Simulation summary

crystal & space group & case & theory & remark & total magnetic moment per atom [μB/atom] \\
\hline
CoAg2Al2 & #160 & (11-20) facet, 4.2 Å thick film & DFT (r2SCAN) & - & 0.37 \\
CrPdAu2 & #123 & - & optB86b-vdW & - & 1.04 \\
TiMnPtAl & #216 & (110) facet, 6.3 Å thick film & DFT-PBEsol & doubtful & 0.56 \\
Mn2NiO8 & #147 & atomically thin sheet, layer number N = 1 & DFT (r2SCAN) & - & 0.18 \\
Fe2ZnAl & #119 & (100) facet, 3.6 Å thick film & PBEsol+SOC & - & 1.04 \\
Sr2PbO4-type manganese(II) orthogermanate & - & (010) facet, 4.6 Å thick film & DFT-PBEsol & not the ground state & 1.37 \\
Ti2TaMn3 & #123 & (110) facet, 8.4 Å thick film & DFT-PBEsol & - & 0.41 \\
Sr2CuCrO3S & #129 & (100) facet, 9.7 Å thick film & r2SCAN+rVV10 & - & 0.38 \\
ZrTaCoSi2 & #119 & (100) facet, 5.7 Å thick film & hybrid DFT (HSE06) & - & 0.13 \\
ordered MnAs0.5Sb0.5 & #187 & - & DFT-PBEsol & - & 1.36 \\
NbPt & - & (100) slab, ~9 Å thick, outermost Nb replaced by V & SCAN+rVV10 & - & 0.44 \\
Co4Cu & #166 & - & DFT (r2SCAN) & - & 1.44 \\
neptunium monoantimonide & #225 & - & DFT (r2SCAN) & - & 1.99 \\
Fe6Ga & #166 & (0001) facet, 17.1 Å thick film & DFT-PBEsol & - & 1.94 \\
Y6CoBr10 & #2 & (010) facet, 8.0 Å thick film & r2SCAN+rVV10 & - & 0.06 \\
YCu2O4 & #88 & - & DFT-PBEsol & - & 0.12 \\
Co4Pt & #87 & (110) facet, 8.0 Å thick film & DFT-PBEsol & - & 1.51 \\
MgTm & #221 & (110) facet, 5.4 Å thick film & DFT-PBEsol & - & 0.59 \\
MnAu6Ag2 & #12 & (100) facet, 8.6 Å thick film & DFT (r2SCAN) & - & 0.52 \\
Sr2Ni3 & - & (100) slab, ~8 Å thick, outermost Sr replaced by Ba & DFT-PBEsol & - & 0.13 \\
manganese(II) titanate & #62 & - & hybrid DFT (HSE06) & not the ground state & 1.00 \\
Tl2ReCl6 & #225 & - & HISS & not the ground state & 0.33 \\
GdScSi & I4/mmm & (100) surface, 4.2 Å film & DFT-PBEsol & - & 2.66 \\
FeIr2Pt & I-4m2 & (100) surface, 5.7 Å film & BLYP & - & 0.86 \\
Mn2ZrWO8 & Cmmm & (100) surface, 9.7 Å film & r2SCAN+rVV10 & not the ground state & 0.67 \\
NbMnRuIr & #216 & - & OFR2 & - & 1.20 \\
PtNi3 & R-3m & (10-10) surface, 6.0 Å film & DFT (r2SCAN) & - & 0.74 \\
Fe3Al4 & #139 & (100) facet, 7.4 Å thick film & DFT (r2SCAN) & - & 0.86 \\
Ag2FeCuAs2O8 & P-4 & - & hybrid DFT (HSE06) & doubtful: it relaxed to a cell whose proportions differ from the given one's by over 8% & 0.36 \\
RbCo2Se2 & #139 & - & DFT (LDA) & - & 0.31 \\
MnFeCu4Ga6 & I4/mmm & - & hybrid DFT (HSE06) & - & 0.42 \\
Pt2Pd2Ni5 & #12 & (100) facet, 5.2 Å thick film & N12 & - & 0.47 \\